First-principles data

Compound, Symmetry, Theory, Result
HfSn2GeO8, I-42m, HSE06, calculated direct gap E_g^dir 4.06 eV; calculated band-gap energy (incl. SOC) 3.93 eV
Mg4CdO5, R-3m, HSE06, formation energy from the elements -2.41 eV/atom